DFT results

Within rVV10, an Ag_Pt center in Pt2ZnGa2 (P-3m1) (16.7% Ag substitution) is found to have a density of states within about 0.4 eV of the Fermi energy of 0.304 states/eV per atom.
Within r2SCAN meta-GGA, ZrCoSi (Pnma) is found to have a density of states within about 0.4 eV of the Fermi energy of 0.655 states/eV per atom.
Mg2HgHf3Ti3Ag3 (Cmm2) was studied in DFT (PBEsol), where its density of states within about 0.4 eV of the Fermi energy equals 0.662 states/eV per atom, its Voigt–Reuss–Hill shear modulus equals 44.00 GPa, its aggregate Young's modulus Y (VRH) equals 114.7 GPa, its Γ-point frequency of the computational cell's topmost phonon branch equals 260.6 1/cm, its ΔE_mix vs. P4mm MgHfTiAg and P4mm HgHfTiAg equals -24.29 meV atom⁻¹ and its ν_H equals 0.304.
Within HSE06 hybrid DFT, Ti2Pt9Pd (P4/mmm) is found to have a density of states within about 0.4 eV of the Fermi energy of 0.574 states/eV per atom.
Within r2SCAN+D3(BJ), a neutral V_Y center (8-fold site) in Y5Si3 (I4/mcm) (32-atom simulation cell) is found to have a density of states within about 0.4 eV of the Fermi energy of 0.835 states/eV per atom.
Ca2PtPd3Si4 (C222) was studied in DFT (PBEsol), where its density of states within about 0.4 eV of the Fermi energy equals 0.438 states/eV per atom.
Ba2LaN2 (C2/m) was studied in r2SCAN+D3(BJ), where its density of states within about 0.4 eV of the Fermi energy equals 0.310 states/eV per atom.
Y3Cu2Ag (P4/mmm) was studied in HSE06 hybrid DFT, where its density of states within about 0.4 eV of the Fermi energy equals 0.540 states/eV per atom.
Ta substituting for Y in YNiGe (Pnma) (1 in 8) was studied in AM05, where its density of states within about 0.4 eV of the Fermi energy equals 0.574 states/eV per atom.
Within HSE06 hybrid DFT, a Zn_Al center (site 3 of 3) in Ca2Ag4Al5 (Fmmm) (1 out of 15) is found to have a density of states within about 0.4 eV of the Fermi energy of 0.266 states/eV per atom.
Co3SiGe2 (P-3m1) was studied in r2SCAN meta-GGA, where its density of states within about 0.4 eV of the Fermi energy equals 0.323 states/eV per atom, its spin polarization near the Fermi level equals -8.09 %, its Voigt–Reuss–Hill shear modulus equals 57.31 GPa, its aggregate Young's modulus Y (VRH) equals 156.5 GPa, its max. atomic spin moment m_s equals 0.969 μ_B and its ΔE_mix vs. Pm-3m CoSi and Pm-3m CoGe equals 28.49 meV atom⁻¹.
MnCoB2 (Pmc21) was studied in r2SCAN+rVV10, where its density of states within about 0.4 eV of the Fermi energy equals 0.469 states/eV per atom, its spin polarization near the Fermi level equals -41.00 % and its max. atomic spin moment m_s equals 2.280 μ_B.
Within DFT (PBEsol), a neutral Si_Pd center (5-fold site) in Sr2Pd3AlSi4 (P-4m2) (30-atom simulation cell) is found to have a density of states within about 0.4 eV of the Fermi energy of 0.341 states/eV per atom.
Within HISS, CuPSe (Pnma) is found to have a density of states within about 0.4 eV of the Fermi energy of 0.063 states/eV per atom.
Hf2Zr2WC5 (R3m) was studied in DFT-LDA, where its density of states within about 0.4 eV of the Fermi energy equals 0.233 states/eV per atom.
Within BEEF-vdW, a Pd_Pt center in L12 Fe3Pt (Pm-3m) (1 out of 8) is found to have a density of states within about 0.4 eV of the Fermi energy of 1.087 states/eV per atom, a spin polarization near the Fermi level of -60.88 %, a net spin magnetic moment per cell of 68.48 μ_B and a max. atomic spin moment m_s of 2.753 μ_B.